First-principles data

Compound	Symmetry	Functional	Result
orthorhombic Ag8SiS6	-	r²SCAN	NN Si–S separation 2.13 Å; NN Ag–S separation 2.44 Å
RbAgNiF6	P312	r2SCAN+U	NN Ni–F separation 2.00 Å; NN Ag–F separation 2.09 Å; NN Rb–F separation 2.80 Å
Sm2H4S	R-3m, rhombohedral	r²SCAN	NN Sm–H separation 2.22 Å; NN Sm–S separation 2.91 Å
ZrTi2PdN	P4/mmm, tetragonal	r²SCAN	NN Ti–N separation 2.05 Å; NN Zr–N separation 2.21 Å; NN Zr–Pd separation 2.90 Å
Cs2TcI5Cl	I4mm, tetragonal	r2SCAN+rVV10	NN Tc–Cl separation 2.38 Å; NN Tc–I separation 2.73 Å; NN Cs–I separation 3.97 Å
Sc2ZrAu3	P2/m	r²SCAN	NN Sc–Au separation 2.86 Å; NN Zr–Au separation 2.97 Å
VRhPt2	P4/mmm	r²SCAN	NN Pt–Pt separation 2.71 Å; NN V–Rh separation 2.71 Å
Sc3Ru2Ir	P-3m1	r²SCAN	NN Sc–Ru separation 2.74 Å; NN Sc–Ir separation 2.76 Å
Zr3RuO	Cmcm, orthorhombic	r²SCAN	NN Zr–O separation 2.32 Å; NN Zr–Ru separation 2.72 Å
Ti3VIr2	Pmmm, orthorhombic	r²SCAN	NN Ti–Ir separation 2.67 Å; NN Ti–V separation 2.69 Å
Fr3GaO3	C2/m, monoclinic	r2SCAN+rVV10	NN Ga–O separation 1.85 Å; NN Fr–O separation 2.94 Å
C18H20CuN6O14	P-1	r2SCAN+rVV10	NN N–H separation 1.02 Å; NN C–H separation 1.08 Å; NN O–N separation 1.22 Å; NN C–O separation 1.25 Å; NN C–C separation 1.37 Å; NN Cu–O separation 1.92 Å
CsTl2NbS4	I-42m, tetragonal	r2SCAN+rVV10	NN Nb–S separation 2.29 Å; NN Tl–S separation 3.10 Å; NN Cs–S separation 3.46 Å
YPt4In4	P6_3/mmc, hexagonal	r²SCAN	NN Pt–In separation 2.73 Å; NN Y–Pt separation 2.99 Å
HfZrRh2	Amm2, orthorhombic	r²SCAN	NN Zr–Rh separation 2.65 Å; NN Hf–Rh separation 2.68 Å
LiAuAl	P6_3/mmc, hexagonal	r²SCAN	NN Au–Al separation 2.57 Å; NN Li–Li separation 2.73 Å
La2Pd4Ge3As	P-4m2, tetragonal	r²SCAN	NN Pd–Ge separation 2.50 Å; NN Pd–As separation 2.53 Å; NN La–Ge separation 3.30 Å
YPd4As2	P4_2/mnm, tetragonal	r²SCAN	NN Pd–As separation 2.53 Å; NN Y–As separation 3.03 Å
BaIn11Ga	C2/m, monoclinic	r²SCAN	NN In–Ga separation 2.97 Å; NN In–In separation 3.05 Å; NN Ba–In separation 3.79 Å
Ce6Ru2Hg	C2/m, monoclinic	r²SCAN	NN Ce–Ru separation 2.27 Å; NN Ce–Ce separation 2.69 Å; NN Ce–Hg separation 3.17 Å
Zr5Ge4	Pnma, orthorhombic	r²SCAN	NN Ge–Ge separation 2.62 Å; NN Zr–Ge separation 2.67 Å
IrPdIn2	P4/mmm	r²SCAN	NN Ir–In separation 2.81 Å; NN Pd–In separation 2.81 Å
CrMn2Zn	P4/mmm, tetragonal	r²SCAN	NN Cr–Mn separation 2.63 Å; NN Mn–Zn separation 2.64 Å
NpCu5Al7	Imm2	r²SCAN	NN Cu–Al separation 2.51 Å; NN Cu–Cu separation 2.51 Å; NN Al–Al separation 2.64 Å; NN Np–Al separation 3.01 Å